Simulation summary

When Al$_{4}$P$_{2}$AsSb (R3m) (+1.5% isotropic strain within the (0001) plane) is calculated with PBEsol, the elastic strain energy is 4.851 meV per atom and the mean in-plane stress (negative in compression) is 2.217 GPa. When CdZnSSe (Pmm2) (+2.4% isotropic strain within the (001) plane) is calculated with r²SCAN, the elastic strain energy is 5.115 meV per atom and the mean in-plane stress (negative in compression) is 1.441 GPa. We ran vdW-DF3-opt2 on NbAs (niobium arsenide) (I4$_{1}$md) (+2% biaxial strain parallel to (110), zero out-of-plane strain) and found that its elastic strain energy is 16.58 meV per atom and its mean in-plane stress (negative in compression) is 7.587 GPa. We ran PBEsol on zinc-blende aluminium phosphide (-1.5% isotropic strain within the (111) plane) and found that its elastic strain energy is 5.479 meV per atom and its mean in-plane stress (negative in compression) is -2.910 GPa. When Cu$_{3}$N (cuprous nitride) (Pm$\bar{3}$m) (+2.4% biaxial strain parallel to (110), zero out-of-plane strain) is calculated with PBEsol, the elastic strain energy is 12.72 meV per atom and the mean in-plane stress (negative in compression) is 6.186 GPa. We ran PBEsol on α-WSnO$_{4}$ (+1% isotropic strain within the (001) plane) and found that its elastic strain energy is 1.265 meV per atom and its mean in-plane stress (negative in compression) is 1.441 GPa. We ran WC on BaNiF$_{6}$ (barium hexafluoronickelate(IV)) (R$\bar{3}$m) (+2% [1$\bar{1}$00] uniaxial strain) and found that its elastic strain energy is 0.538 meV per atom and its axial stress under uniaxial loading (tensile positive) is 0.967 GPa. When stannite-type copper cadmium tin selenide (+3% [001] uniaxial strain) is calculated with r2SCAN+D3(BJ)+SOC, the elastic strain energy is 2.518 meV per atom and the axial stress under uniaxial loading (tensile positive) is 1.160 GPa. When Zr$_{2}$TiAu (P4/mmm) (-1.6% isotropic strain within the (100) plane) is calculated with EAM (force field), the elastic strain energy is 4.923 meV per atom and the mean in-plane stress (negative in compression) is -2.331 GPa. We ran r²SCAN on Mg$_{2}$Si (magnesium silicide) (Fm$\bar{3}$m) (+2% biaxial strain parallel to (111), zero out-of-plane strain) and found that its elastic strain energy is 7.607 meV per atom and its mean in-plane stress (negative in compression) is 2.756 GPa. When CdZn$_{5}$S$_{4}$Se$_{2}$ (P3m1) (+1.12% [11$\bar{2}$0]/[1$\bar{1}$00] shear strain) is calculated with r2SCAN+D4, the elastic strain energy is 0.239 meV per atom and the shear component of the stress tensor is 0.322 GPa. When MgCdZn$_{2}$S$_{4}$ (P$\bar{4}$2m) (-1% isotropic strain within the (001) plane) is calculated with PBEsol+D3(BJ), the elastic strain energy is 0.988 meV per atom and the mean in-plane stress (negative in compression) is -0.699 GPa. We ran CHGNet 0.3.0 (machine-learned potential) on NaLiCdTiO4 (I-4) (+1.5% biaxial strain in the (001) plane) and found that its elastic strain energy is 0.714 meV per atom and its mean in-plane stress (negative in compression) is 0.548 GPa. We ran MACE-MPA-0 (machine-learned potential) on LiCaCoH$_{6}$ (F$\bar{4}$3m) (+2% isotropic strain within the (110) plane) and found that its elastic strain energy is 1.957 meV per atom and its mean in-plane stress (negative in compression) is 1.705 GPa. We ran r2SCAN+D3(BJ) on pyrite-type GeN$_{2}$ (+0.5% isotropic strain within the (001) plane) and found that its elastic strain energy is 0.834 meV per atom and its mean in-plane stress (negative in compression) is 3.120 GPa. When SnSi$_{3}$ (P$\bar{4}$m2) (-1.5% [100] uniaxial strain) is calculated with LDA, the elastic strain energy is 2.117 meV per atom and the axial stress under uniaxial loading (tensile positive) is -1.921 GPa. When In$_{3}$Al$_{2}$As$_{3}$Sb$_{2}$ (R3m) (+3% isotropic strain within the (10$\bar{1}$0) plane) is calculated with HSE06, the elastic strain energy is 17.27 meV per atom and the mean in-plane stress (negative in compression) is 3.116 GPa. When Ga3VO7 (R3m) (+2% biaxial strain in the (11-20) plane) is calculated with GFN1-xTB (tight binding), the elastic strain energy is 4.961 meV per atom and the mean in-plane stress (negative in compression) is 3.272 GPa. When Ga$_{3}$AlN$_{2}$P$_{2}$ (Cm) (+1.5% [010] uniaxial strain) is calculated with PET-OMat-S+D3(BJ) (machine-learned potential), the elastic strain energy is 2.068 meV per atom and the axial stress under uniaxial loading (tensile positive) is 2.900 GPa. When BaNb$_{2}$O$_{6}$ (barium metaniobate) (C2/m) (-2.4% [001] uniaxial strain) is calculated with PBEsol, the elastic strain energy is 3.774 meV per atom and the axial stress under uniaxial loading (tensile positive) is -3.361 GPa. When Au$_{3}$NbTe$_{4}$ (P$\bar{4}$3m) (-2% isotropic strain within the (110) plane) is calculated with TM, the elastic strain energy is 4.876 meV per atom and the mean in-plane stress (negative in compression) is -1.304 GPa. We ran vdW-DF3-opt1 on Li2MgBr4 (Cmmm) (+2.25% shear strain between [100] and [001]) and found that its elastic strain energy is 0.461 meV per atom and its shear component of the stress tensor is 0.289 GPa. We ran mBEEF on PbTi$_{2}$SnO$_{6}$ (Amm2) (+3.6% isotropic strain within the (001) plane) (remark: doubtful: it relaxed to a cell whose proportions differ from the given one's by over 8%) and found that its elastic strain energy is 20.27 meV per atom and its mean in-plane stress (negative in compression) is 6.371 GPa. When KInCl$_{3}$ (R3) (+0.5% isotropic strain within the (0001) plane) is calculated with r²SCAN, the elastic strain energy is 0.124 meV per atom and the mean in-plane stress (negative in compression) is 0.118 GPa. We ran GFN1-xTB (tight binding) on zinc-blende GaAs (F-43m) (+4.5% shear strain between [001] and [110]) and found that its elastic strain energy is 5.569 meV per atom and its shear component of the stress tensor is 1.672 GPa. When orthorhombic zirconium molybdate (+2% [010] uniaxial strain) is calculated with PBEsol, the elastic strain energy is 0.918 meV per atom and the axial stress under uniaxial loading (tensile positive) is 0.793 GPa. We ran LDA on Mg5Se2Te3 (I-4m2) (-0.8% uniaxial strain along [001]) and found that its elastic strain energy is 0.070 meV per atom and its axial stress under uniaxial loading (tensile positive) is -0.170 GPa. When PH$_{4}$Br (phosphonium bromide) (P4/nmm) (+4.5% [100]/[001] shear strain) is calculated with MACE-MPA-0+D3(BJ) (machine-learned potential), the elastic strain energy is 1.583 meV per atom and the shear component of the stress tensor is 0.836 GPa. When CoPdCu2N (P4/mmm) (-4.5% biaxial strain in the (001) plane) is calculated with r²SCAN (remark: doubtful: the cells may be in different spin or electronic states, so their differences needn't come from the stated change), the elastic strain energy is 31.74 meV per atom. When wurtzite zinc(II) sulfide (P6$_{3}$mc) (-0.8% [11$\bar{2}$0] uniaxial strain) is calculated with PET-OMAD-S (machine-learned potential), the elastic strain energy is 0.373 meV per atom and the axial stress under uniaxial loading (tensile positive) is -0.789 GPa. When 3R-tungsten disulphide (R3m) (+1.5% isotropic strain within the (0001) plane) is calculated with LDA, the elastic strain energy is 7.106 meV per atom and the mean in-plane stress (negative in compression) is 4.489 GPa. We ran SevenNet-l3i5 (machine-learned potential) on SnTaNbO$_{6}$ (Cm) (-1% isotropic strain within the (001) plane) and found that its elastic strain energy is 1.712 meV per atom and its mean in-plane stress (negative in compression) is -1.820 GPa.